First-principles data

Compound, Symmetry, System, Functional, Remark, Result, experiment
ScAl2N3, Cm, -, DFT (PBEsol), -, me* 0.79 m_0, -
CuCdCrF6, P-31c, -, PBE+U, -, heat of formation -2.42 eV per atom, -
Pd3Ag3Sn2, Pmm2, +3% biaxial strain in the (001) plane, MACE-MPA-0 (machine-learned potential), -, strain energy 10.02 meV per atom; mean in-plane stress (negative in compression) 2.835 GPa, -
NaLaSn2O6, P4/mmm, -, DFT (PBE), doubtful, reciprocal of the direction-averaged inverse hole effective mass 1.992 m_0, -
AuInAl, F-43m, -, SevenNet-l3i5 (machine-learned potential), -, aggregate compressional wave velocity VP 3.340 km s⁻¹; isotropic aggregate VS 1.071 km s⁻¹; Debye temperature from elastic constants 129.9 K, -
Cd3GeO4, Cm, -, r2SCAN+rVV10, -, heat of formation -1.24 eV per atom, -
Li4TaBiNb2O12, R3, under uniaxial strain of -1.5% in the [0001] direction, optB88-vdW, -, calculated min. direct gap 2.159 eV, -
lithium fluoride, Fm-3m, "+1.6% strain along [001], no Poisson relaxation", DFT (LDA), -, me* 0.96 m_0, -
AgSrLaTeO6, F-43m, -, MACE-MPA-0 (machine-learned potential), -, average volume per atom 14.6 Å³/atom, -
ZrSiC2, P63mc, +0.75% biaxial strain in the (0001) plane, DFT (PBE), -, average volume per atom 13.6 Å³/atom, -
sodium disulfide, Pm-3m, -, TPSS, -, N(E) within ~0.2 eV of EF 0.921 states/eV per atom; average Fermi velocity 4.847 10⁵ m/s, -
Cu3In4, I4/mmm, under biaxial strain of +3% in the (100) plane, PET-OMat-S (machine-learned potential), -, average volume per atom 20.6 Å³/atom, -
WMoS3Se, Cm, "under biaxial strain of +3% in the (100) plane, other dimensions fixed", HSE06@PBE, -, calculated min. direct gap 1.536 eV, -
Cu2PbO2, C2/c, under biaxial strain of -1.5% in the (010) plane, DFT (LDA), -, strain energy 1.876 meV per atom; mean in-plane stress (negative in compression) -1.448 GPa, -
molybdenum(IV) sulfide, -, sheet, PET-OMat-S (machine-learned potential), -, max. Γ phonon freq. (computed cell) 432.1 1/cm, -
zinc(II) selenide, P63mc, -, DFT (LDA), -, calculated min. direct gap 0.936 eV, "ZnSe (F-43m): band gap = 2.67 eV (300 K, direct)"
Mn2RhGa, P4/mmm, -, DFT (PBEsol), -, average volume per atom 13.5 Å³/atom, -
fcc copper, -, -, DFT (PBE), -, N(E) within ~0.2 eV of EF 0.295 states/eV per atom; average Fermi velocity 11.18 10⁵ m/s, -
V5Ag7O12, C2, -, PBE+U, -, "calculated gap between occupied and unoccupied bands at the sampled k-points (may overestimate the band gap, reported as 0 below 0.1 eV) 0.00 eV", -
Zr2VRu3Si3, Amm2, +1.5% uniaxial strain along [001], DFT (PBEsol), -, average volume per atom 14.9 Å³/atom, -
BiSbSe4, Cmcm, -, DFT (PBEsol), -, min. optical phonon freq. at Γ (imag. as negative) -55.91 1/cm, -
Sn2SiGe3, P3m1, -, SevenNet-l3i5 (machine-learned potential), -, compression modulus 54 GPa, -
Cs2LiInCl6, R-3m, "under biaxial strain of +1.6% in the (0001) plane, other dimensions fixed", HSE06@PBE, -, calculated min. direct gap 4.699 eV, -
Bi4SSe2Te3, -, sheet, WC, doubtful, electron affinity χ 4.79 eV, -
Zr3Mo3GaSn, R3, pressurized to 6 GPa, DFT (PBEsol), -, relative change in volume ΔV/V0 -3.464 %, -
Hg6SeTe5, P3m1, -, DFT (PBEsol), -, a 4.567 angstrom; length of lattice vector c 22.35 angstrom; mass density 7.899 g/cc; ⟨dNN⟩ 2.780 angstrom; shortest bond length from Hg to its first coordination sphere 2.665 angstrom; longest Hg bond length in the first coordination shell 2.833 angstrom, -
Pb2SnTiO6, Fm-3m, -, DFT (PBE), -, calculated min. direct gap 2.526 eV, -
polar orthorhombic hafnium dioxide, Pca21, -, DFT (PBE), -, mass density 10.35 g/cc; ⟨dNN⟩ 2.068 angstrom; a 5.268 angstrom; cell parameter along the b axis 5.048 angstrom; length of lattice vector c 5.079 angstrom; minimum distance from Hf to any other atom 2.039 angstrom, HfO2 (phase not stated): density = 10.1 g/cm³
GeSi5C6, P31m, -, DFT (LDA), -, average volume per atom 10.3 Å³/atom, -
Sn2Pb3Ge5, I-4m2, -, MACE-MPA-0 (machine-learned potential), -, Voigt–Reuss–Hill shear modulus 13.69 GPa; aggregate Young's modulus Y (VRH) 36.38 GPa; C11 57.50 GPa; C12 19.66 GPa; C13 29.20 GPa; C33 47.48 GPa, -
Co2NiCu, I4/mmm, -, DFT (PBE), -, heat of formation 0.10 eV per atom, -
WPdGe, P-62m, -, PET-OMAD-S (machine-learned potential), -, Voigt–Reuss–Hill shear modulus 78.59 GPa; aggregate Young's modulus Y (VRH) 211.4 GPa; C11 319.7 GPa; C12 169.7 GPa; C13 191.1 GPa; C33 306.9 GPa, -